First-principles data

Compound, Space group, System, Functional, Remark, Result, expt.
InMoO3, P-1, -, r2SCAN+U, without scattering by spins, lattice thermal conductivity along a at 300 K by the Boltzmann equation in r2SCAN+U 4.44 W/(m K); lattice thermal conductivity along b at 300 K by the Boltzmann equation in r2SCAN+U 3.55 W/(m K); lattice thermal conductivity along c at 300 K by the Boltzmann equation in r2SCAN+U 4.13 W/(m K); lattice thermal conductivity in its best direction at 300 K by the Boltzmann equation in r2SCAN+U 5.84 W/(m K); mean lattice thermal conductivity with one isotope of each element at 300 K by the Boltzmann equation in r2SCAN+U 4.43 W/(m K), -
Ba₂InSbSe₅, Cmc2₁, -, "PBEsol, harmonic", -, "lowest optical phonon at Γ (negative if imaginary) by PBEsol 34 cm⁻¹; highest phonon at Γ without the LO shift by PBEsol 228 cm⁻¹; lowest phonon among the waves that double the cell (negative if imaginary) by PBEsol 22 cm⁻¹; most imaginary phonon (negative, or 0 if there is none) by PBEsol 0 cm⁻¹; top of the phonon spectrum by PBEsol 229 cm⁻¹; mean phonon frequency by PBEsol 109 cm⁻¹", -
Sr3GaN3, P63/m, -, HSE06 hybrid DFT, -, lattice thermal conductivity along a at 300 K by the Boltzmann equation in HSE06 4.10 W/(m K); lattice thermal conductivity along b at 300 K by the Boltzmann equation in HSE06 4.10 W/(m K); lattice thermal conductivity along c at 300 K by the Boltzmann equation in HSE06 6.33 W/(m K); free path beyond which half of the heat is carried at 300 K by the Boltzmann equation in HSE06 43.4 nm; mean lattice thermal conductivity with one isotope of each element at 300 K by the Boltzmann equation in HSE06 4.86 W/(m K); share of the heat-carrying phonons' scattering that is by four-phonon collisions at 300 K by the Boltzmann equation in HSE06 5.5 %, -
K₂TiF₆, P-3m1, -, G0W0 from r2SCAN, -, "electrons' onset of fast impact ionisation by G0W0 12.52 eV; calculated band gap by G0W0, as the ionisation rates use it 9.39 eV; lifetime of electrons 15 eV above the conduction bottom by G0W0 7.43 fs", -
Nb₂Te₂Se, P2₁/m, -, r2SCAN meta-GGA, -, density 7.30 g/cm³; energy above competing phases 21 meV/atom; cohesive energy 4.68 eV/atom; states at Fermi level 0.47 per eV per atom, -
La₂Bi₄O₉, C2, -, HSE06 hybrid DFT, -, calculated band gap 2.46 eV, -
ordered MgTe₀.₅Se₀.₅, R3m, -, strained cells' stresses (r2SCAN), -, "longitudinal modulus, as AMSET was given it 63 GPa", -
VB₂O₄, C2/c, "temperature: 300, mass of: V, mass: 300.0", "Boltzmann equation in r2SCAN+U, with V's mass set to 300", without scattering by spins, "lattice thermal conductivity along b at 300 K by the Boltzmann equation in r2SCAN+U, with one element's mass changed 37.52 W/(m K); lattice thermal conductivity along c at 300 K by the Boltzmann equation in r2SCAN+U, with one element's mass changed 46.75 W/(m K)", -
Ag₂CuAsO₄, P1, -, r2SCAN+rVV10, -, net moment 0.00 μB per atom, -
Cu2InGaTe4, I-4, (101) surface, r2SCAN+rVV10, -, surface energy 0.53 J/m², -
Ga₂O₃, C2/m, temperature: 300, "Boltzmann equation in PET-MAD, on a structure that the potential relaxed and DFT didn't", -, share of the lattice thermal conductivity that is tunnelling between modes at 300 K by the Boltzmann equation in a learned potential 1.89 %; share of the heat-carrying phonons' scattering that is by four-phonon collisions at 300 K by the Boltzmann equation in a learned potential 5.3 %; free path beyond which half of the heat is carried at 300 K by the Boltzmann equation in a learned potential 51.8 nm; lattice thermal conductivity along a at 300 K by the Boltzmann equation in a learned potential 11.12 W/(m K); lattice thermal conductivity along b at 300 K by the Boltzmann equation in a learned potential 20.61 W/(m K); lattice thermal conductivity along c at 300 K by the Boltzmann equation in a learned potential 15.56 W/(m K), "Ga2O3 (β, C2/m): thermal conductivity 0.2 W/(cm K), or 20 W/(m K)"
ZrBi, Cmcm, -, r2SCAN meta-GGA, -, density 9.82 g/cm³; energy above competing phases -50 meV/atom; cohesive energy 4.45 eV/atom; states at Fermi level 0.63 per eV per atom, -